Calculated properties

## amorphous form of In2O3, O atom (bonded to 4 In; 2.91 Å from the defect) at interstitial H (charge -1; as H on metal; nearest metals In at 1.7 Å, In at 3.1 Å, In at 3.1 Å, In at 3.2 Å and In at 3.5 Å)
DFT (r2SCAN) results
remark: not checked against measurements; a learned potential made the glass; usually not the lowest form at this charge; includes a lasting rearrangement of the glass; without the cell's charged background, about 0.2 eV higher per unit of positive charge; with the core hole its sign may differ
initial-state O 1s binding-energy shift (relative to its element's mean in the defect-free film): -0.03 eV
initial-state O 1s binding-energy shift (relative to the same atom without the defect): 0.22 eV

## the aqueous cleavage of the Ga-N bond of Ga(OH)F(H2O)-NHGa(OH)2(H2O) (a cluster model of GaN) by HF with H3O⁺, 3 further explicit waters, etchant at 1 mol/L, its parts already together, a path on which the metal first binds the new group
r2SCAN-D4/SMD//B3LYP-D4 results
remark: this method missed its lab check; includes the metal's uptake of water; the metal may hold too few waters; forms with a further bridge, which can be much lower, were left out
Gibbs energy of the reactant complex relative to the separated reactants (25 °C): -43.4 kJ/mol
Gibbs energy of the intermediate relative to the separated reactants (with the bond whole and a new group other than water on the metal, 25 °C): -58.6 kJ/mol
Gibbs energy of the second transition state relative to the separated reactants (Ga-N breaks and H transfer, 25 °C): 15.3 kJ/mol
Gibbs energy of the product complex relative to the separated reactants (25 °C): -93.8 kJ/mol

## rhombohedral LaAlO3 (R-3c), Br migration by the interstitial mechanism, path: the lowest for long-range travel, charge -1
DFT-PBEsol results
remark: rough, as the host's stress is far from linear; a rival form or path lies close; an unconfirmed saddle; not checked against measurements
lowest principal value of the saddle's elastic dipole less the ground state's orientation average (positive if it expands the crystal): -4.0 eV
middle principal value of the saddle's elastic dipole less the ground state's orientation average (positive if it expands the crystal): 1.5 eV
highest principal value of the saddle's elastic dipole less the ground state's orientation average (positive if it expands the crystal): 5.3 eV

## CH3OH adsorbed on Mo(321) precovered with 1.2 C6H6 per nm², 1.67 nm² cell
rev-vdW-DF2 results
remark: this method missed its lab check on clean surfaces; the clean surface's cell may differ in width
change in adsorption energy from the clean surface (positive if weaker): 0.05 eV

## K substituted at the Ru position in non-crystalline Ru70Ta30, averaged over sites
DFT (r2SCAN) results
remark: not checked against measurements; a learned potential made the glass; some hops differ from the host atom's; only 1 site gave a value; sites were chosen for an easy hop of the host's atom
binding energy to a neighbouring Ru vacancy (positive if they attract): 2.85 eV

## amorphous Al2O3 on monolayer MoS2, O atom (bonded to 2 Al at 1.72 to 1.74 Å with an angle of 119°; 3.1 Å from the defect's centre; 1.6 Å into the amorphous Al2O3 from the interface) at an O dangling bond (backed by two Al) (charge -1; 1.1 Å into the amorphous Al2O3 from the interface) in a stack
HSE06 ΔSCF on HSE06+D3(BJ) geometries results
remark: atoms' shifts narrowly missed their lab check; one small model of the interface; includes a wider rearrangement of the stack
core-level O 1s binding-energy shift (relative to the same atom without the defect): -1.01 eV

## reaction [VO2(C2H4O2)(H2O)3]⁺ + C2H4O2 ⇌ [VO2(C2H4O2)2(H2O)2]⁺ + H2O in aqueous solution, ligand, in any protonation state: acetate
r2SCAN-D4/SMD//B3LYP-D4 with 12 explicit outer waters results
remark: not checked against measurements, and ωB97M-V/SMD's mean absolute error on binding constants is 2.5 log units
log10 of the equilibrium constant at 25 °C: -3.3

## Be-Hf co-doped wurtzite GaN with 16.7% Be and 16.7% Hf on the cation sites, zero stress, one Ga32Be8Hf8N48 special quasirandom structure (SQS)
hybrid DFT (HSE06) results
remark: not checked against measurements
static permittivity perpendicular to c (at fixed strain): 10.92
static permittivity along c (at fixed strain): 14.41

## Zn-Ge co-doped wurtzite GaN with 12.5% Zn and 12.5% Ge on the cation sites, zero stress, one Ga36Zn6Ge6N48 special quasirandom structure (SQS)
hybrid DFT (HSE06) results
remark: this method missed its lab check
calculated band gap (counting any defect levels): 2.26 eV

## O-site Cl in amorphous Ga-Zn mixed oxide ([Ga]:[Zn] = 5:1), site-averaged, EF at the CBM, relative to ½Cl2 and ½O2
hybrid DFT (HSE06) results
remark: a learned potential made the glass; not checked against measurements
formation energy (charge +1): 3.21 eV
formation energy (charge -1): 3.19 eV

## monoclinic HfO2(-111) hydroxylated to 2.3 bridged and 2.3 terminal OH groups/nm², C atom (in C6H15O3Ti; bonded to 3 H and C; one of 4 alike) of the adsorbed product of the step O-Ti(OiPr)3* + H2O → O-Ti(OH)(OiPr)2* + iPrOH (earlier: Ti(OiPr)4 binds at O-H and loses OiPr as iPrOH), surface coverage 0.76 nm⁻²
HSE06 ΔSCF on r2SCAN+rVV10 geometries results
remark: its lab check passed, but had no case like this; the product may have lower forms
core-level C 1s binding energy (from the vacuum level of the adsorbate-free surface, calibrated to one measured line): 289.79 eV

## Al3Pt2 (P-3m1), free-standing (0001) slab, 3.11 nm thick,, 30 atomic planes, Al termination top and bottom, bulk-truncated d12(Al–Pt) = 0.97 Å, 300 K, I ∥ [1-100]
DFT (r2SCAN) results
remark: not checked against measurements
ballistic conductance per width: 19.1 G₀/nm
ballistic conductance per cross-sectional area: 0.476 ×10¹⁵ S/m²
ratio to the bulk's ballistic conductance per area: 0.986
ratio to the bulk's conductivity (at the same constant relaxation time): 0.927